Calculated properties

Crystal; System; Theory; Remark; Energy of reaction per attached molecule starting from the unfunctionalised substrate and the gas (negative if downhill) [eV]
pristine Al(111); ordered monolayer of the thiol C7H8S (R-SH → RS* + ½ H2, R = benzyl), molecules packed at 3.63 per nm², 1 to a cell; BEEF-vdW on rev-vdW-DF2 geometries; "not checked against measurements; a thicker slab binds a little more weakly"; -1.33
clean α-Al₂O₃(11̄02) surface; ordered monolayer of the amine C18H39N (R-NH2 → RNH2*, R = octadecyl), molecules packed at 2.74 per nm², 2 to a cell; r2SCAN+rVV10 on rev-vdW-DF2 geometries; not checked against measurements; -3.26
bare rutile TiO2(110); ordered monolayer of the phosphonic acid C7H9O3P (R-PO(OH)2 → RPO3H* + H*, R = benzyl, H* on a surface anion), 3.49 molecules per nm², 2 per cell; r2SCAN+rVV10 on rev-vdW-DF2 geometries; "not checked against measurements; sensitive to the slab's thickness; protons moved, so the layer isn't quite the equation's product"; -2.92
uncoated rutile-phase SnO₂(110); ordered monolayer of the phosphonic acid C8H19O3P (R-PO(OH)2 → RPO3H* + H*, R = octyl, H* on a surface anion), molecules packed at 4.66 per nm², 2 to a cell; BEEF-vdW on rev-vdW-DF2 geometries; "not checked against measurements; sensitive to the slab's thickness; not every molecule is bonded to the surface; a proton has passed between the heads, so the equation gives their average form"; -2.56